* C12Br8N4S2 in C2/m, No. 12: HSE06+D3(BJ) theoretical band gap 0.0 eV
* rhombohedral Sb in R-3m, No. 166, applied [11-20]–[0001] shear of +4.5%: HSE06+D3(BJ) theoretical band gap 0.0 eV [expt.: unstrained Sb (amorphous): band gap 0.1 eV]
* C4S6 in P21/c, No. 14: DSH theoretical band gap 2.8 eV
* TiPt4Cu in F-43m, No. 216: PBEsol+SOC theoretical band gap 0.0 eV